Calculated properties

[DFT (PBEsol)] SnTiHf2S8, two-dimensional crystal, uniaxially strained in-plane by +0.5%, normal to a shortest lattice vector (remark: doubtful: the differences between the cells may be largely numerical noise or rounding): reciprocal of the direction-averaged inverse hole effective mass = 0.322 m0
[DFT (r2SCAN)] BiAuF4 in Cmmm (remark: doubtful): reciprocal of the direction-averaged inverse hole effective mass = 2.859 m0
[GFN1-xTB (tight binding)] B2NP in P-6m2 (remark: doubtful: it relaxed to a cell whose proportions differ from the given one's by over 8%): reciprocal of the direction-averaged inverse hole effective mass = 0.207 m0
[DFT (r2SCAN)] Ag2Si2O5 in P2 (remark: doubtful): reciprocal of the direction-averaged inverse hole effective mass = 3.385 m0
[DFT-LDA] BiSbGa2Te6, sheet, +3% biaxial strain in its plane: reciprocal of the direction-averaged inverse hole effective mass = 0.549 m0
[PBE+D3] cadmium dichloride (CdCl2) in R-3m (remark: doubtful): reciprocal of the direction-averaged inverse hole effective mass = 1.380 m0
[DFT (PBE)] Ga6PAs5 in Cm, (001) in-plane biaxial strain of -1.5%: reciprocal of the direction-averaged inverse hole effective mass = 0.083 m0, E_strained − E_unstrained = 5.375 meV/atom, avg. in-plane stress (+ = tension) = -2.411 GPa
[PW91] Hf2ZrO6 in P-3m1: reciprocal of the direction-averaged inverse hole effective mass = 0.720 m0
[DFT (PBEsol)] cubic caesium lead fluoride (remark: doubtful): reciprocal of the direction-averaged inverse hole effective mass = 0.329 m0
[DFT-LDA] ordered MgS0.5Se0.375Te0.125 in P3m1: reciprocal of the direction-averaged inverse hole effective mass = 0.434 m0
[DFT (PBE)] ferroelectric lithium metaniobate, +1.2% [0001] uniaxial strain: reciprocal of the direction-averaged inverse hole effective mass = 1.981 m0, E_strained − E_unstrained = 0.785 meV/atom, applied uniaxial stress (σ > 0 for tension) = 2.215 GPa
[DFT (PBE)] BiSc3N4 in C2/m: reciprocal of the direction-averaged inverse hole effective mass = 0.412 m0
[DFT (PBEsol)] PbBa2GeF12 in C2/m, -4.5% axial strain along [010] at fixed cross-section: reciprocal of the direction-averaged inverse hole effective mass = 3.008 m0, E_strained − E_unstrained = 11.43 meV/atom, applied uniaxial stress (σ > 0 for tension) = -5.177 GPa
[DFT (PBEsol)] Pb3Zr2SnO9 in Pm: reciprocal of the direction-averaged inverse hole effective mass = 0.770 m0
[DFT (PBE)] NaAuSe in Cmme: reciprocal of the direction-averaged inverse hole effective mass = 0.999 m0
[DFT (PBE)] lithium orthotitanate (Li4TiO4) in Cmcm, +1% [001] uniaxial strain (remark: doubtful): reciprocal of the direction-averaged inverse hole effective mass = 2.046 m0
[DFT (PBEsol)] ordered In0.5Ga0.25Al0.25N in P3m1, (0001) in-plane biaxial strain of -1%: reciprocal of the direction-averaged inverse hole effective mass = 0.265 m0, E_strained − E_unstrained = 2.571 meV/atom, avg. in-plane stress (+ = tension) = -3.124 GPa
[DFT (PBEsol)] willemite-II trisilicon tetranitride, applied [001]–[110] shear of +3.38% (remark: doubtful): reciprocal of the direction-averaged inverse hole effective mass = 1.230 m0
[DFT-LDA] Sr2TiSnO6 in P4/mmm (remark: doubtful): reciprocal of the direction-averaged inverse hole effective mass = 1.053 m0
[DFT (r2SCAN)] ordered Mg0.25Cd0.5Zn0.25Se in Imm2: reciprocal of the direction-averaged inverse hole effective mass = 0.330 m0, relative energy vs. Amm2 ordering = 6.346 meV/atom
[GFN1-xTB (tight binding)] ordered Hf0.25Ti0.75O2 in P2, (001) in-plane biaxial strain of +1%: reciprocal of the direction-averaged inverse hole effective mass = 1.190 m0, E_strained − E_unstrained = 1.167 meV/atom, avg. in-plane stress (+ = tension) = 1.892 GPa
[DFT-LDA] ordered Hf0.5Zr0.25Ti0.25O2 in P2, +1.6% [001] uniaxial strain (remark: doubtful): reciprocal of the direction-averaged inverse hole effective mass = 3.066 m0
[DFT-LDA] ordered Ge0.5Si0.5O2 in Cc, (001) in-plane biaxial strain of -2.4% (remark: doubtful): reciprocal of the direction-averaged inverse hole effective mass = 3.838 m0
[mBJ] ordered Sn0.25Ge0.5Si0.25O2 in Imm2, under an applied pressure of 8 GPa: reciprocal of the direction-averaged inverse hole effective mass = 1.579 m0